Simulation summary

When a free-standing (010) film of 6 cation layers cut from monoclinic (P21/c) HfO2 (with 2 NH3 taken up on each face per 26 Å² cell) is calculated with HSE06 on r2SCAN+rVV10 geometries (remark: not checked against measurements; sensitive to the arrangement of H; the k-mesh can miss a band edge), the electron affinity from the bulk CBM, averaged over both surfaces is -0.29 eV.
When a Ga atom (bonded to 4 O; 3.47 Å from the defect) at an O vacancy (charge +2; the missing O was bonded to 2 In and 1 Ga; nearest metals Ga at 1.9 Å, In at 2.4 Å, In at 2.6 Å, Ga at 3.5 Å and Ga at 3.5 Å) in amorphous InGaZnO$_4$ cooled from the melt at 270 K/ps is calculated with r²SCAN (remark: not checked against measurements; a learned potential made the glass; without the cell's charged background, about 0.2 eV higher per unit of positive charge; with the core hole its sign may differ), the initial-state gallium 1s core-electron binding energy minus its mean value in the film without defects is 0.53 eV and the initial-state Ga 1s core-level shift (CLS) from the same atom's binding energy in the pristine structure is 0.28 eV.
When the reaction MoF6 → MoF5* + F* at a full inhibitor layer of butylphosphonic acid (bound by BuPO3H2 + OH* → PC4H10O3* + H2O; 3.4 per nm²) on a-SiO$_2$ (4.1 OH/nm²) (cell footprint 1.45 nm²) is calculated with rev-vdW-DF2//r2SCAN+rVV10 (remark: not checked against measurements; one patch of a glass that a learned potential made; the slab has a lower form), the reaction energy with the products still adsorbed, referenced to the separated reactants is 0.56 eV.
When the reaction Ru(tmm)(CO)3 → C7H5O3Ru* + H* (by C-H scission; Ru(tmm)(CO)3 = tricarbonyl(trimethylenemethane)ruthenium) at a full inhibitor layer of 1-hexyne (bound by BuCCH → C6H9* + ½ H2; 6.3 per nm²), less one molecule per cell, on bare Ru(0001) (1.57 nm² cell) is calculated with r2SCAN+rVV10, the Bader charge on the reacting C atom in the transition state is -0.33 e and the Bader charge on the reacting H atom in the transition state is -0.02 e.
We ran r2SCAN+rVV10 on rescaled rev-vdW-DF2 geometries on a substitutional nitrogen impurity on a host site 2.3 Å below the stepped (321) face of molybdenum (nitrogen relaxes away from the ideal site) (remark: the same calculation in rev-vdW-DF2 missed its lab check on pure metals; a host atom moved far off its site) and found that its reaction energy of N-for-Mo substitution by NH$_3$ gas, with 3/2 H$_2$(g) and solid Mo as by-products is 1.29 eV and its segregation energy relative to the equivalent site 4.0 Å below the surface (negative if this site is favored) is -1.31 eV.
When Ru-for-Al substitution at the CSL interface of RuAl(110) and WC-type TaN(0001) (Ta-terminated) (interface area per antisite atom 1.51 nm², commensurate at 6:10 surface cells, 24.7° twist, TaN strains 1.6% / -0.5%) is calculated with r²SCAN (remark: this method missed its lab check; an idealized interface, with no sites tried inside the TaN; the host has moments that may be an artifact; may not be fully relaxed; the conductor would break within itself first), the change in work of separation per antisite atom from the Rice–Wang model, antisite on the RuAl fracture surface, negative for embrittlement is 0.58 eV and the antisite-induced change in the work of separation per area, RuAl fracture surface is 0.06 J m⁻².
When a freestanding 0.72 nm (100) film of Cu (space group Fm$\bar{3}$m) (4 atomic layers thick, top surface covered by an ordered oxygen overlayer at 7.8 atoms nm⁻², T = 300 K, current ∥ [001]) is calculated with r²SCAN (remark: not checked against measurements), the width-normalized ballistic conductance at ΔE$_F$ = -0.2 eV is 5.59 G₀/nm, the width-normalized ballistic conductance at ΔE$_F$ = -0.1 eV is 6.22 G₀/nm, the width-normalized ballistic conductance at ΔE$_F$ = +0.1 eV is 7.27 G₀/nm and the width-normalized ballistic conductance at ΔE$_F$ = +0.2 eV is 7.67 G₀/nm.
We ran RPBE//r2SCAN+rVV10 on the etch step (*Si)2(*SiH)CH + HCl(g) → (*Si)(*SiH)CH2 + *SiCl (HCl breaking the C-Si back bond; C in place of the reacting Si atom) on H-terminated Si(100)-(2×1) (one H per dimer atom) (computational cell spanning 1.18 nm² in the surface plane) (remark: not checked against measurements) and found that its adsorption energy of the pre-reaction complex (negative if exothermic) is 0.12 eV and its reaction energy from separated reactants to product is 0.34 eV.
We ran RPBE on rescaled rev-vdW-DF2 geometries on subsurface interstitial N under the Al(111) surface (2.0 N atoms/nm², most stable site up to 2.15 Å deep) (remark: the same calculation in rev-vdW-DF2 missed its lab check on pure metals) and found that its formation energy of absorbed N from gas-phase NH$_3$ with 3/2 H$_2$(g) as by-product (negative means exothermic) is 0.30 eV and its energy relative to the adsorbed state N* is 0.20 eV.
When an O atom (bonded to 1 In, 1 Ga and 2 Zn at 1.87 to 2.31 Å) in In-Ga-Zn oxide (amorphous, 4:2:3 metal atomic ratio) (quenched sample no. 4, free of defects) is calculated with r2SCAN with semicore states (remark: such values missed their lab check; a learned potential made the glass), the ¹⁷O C_Q is 2.93 MHz.